When Cu$_{3}$FeRh$_{4}$O$_{9}$ (space group P1, No. 1) is calculated with r2SCAN+U (remark: the magnetic order is undecided), the largest atom-resolved magnetic moment is 3.74 μB, the spontaneous magnetization is 0.29 T and the energy of the lowest non-ferromagnetic order relative to the ferromagnetic state is 0.0 meV per magnetic atom.
When Na$_{6}$Mn$_{3}$Si$_{2}$O$_{10}$ (space group P1, No. 1) is calculated with r2SCAN+U, the largest atom-resolved magnetic moment is 4.02 μB, the spontaneous magnetization is 0.20 T and the energy of the lowest non-ferromagnetic order relative to the ferromagnetic state is -114 meV per magnetic atom.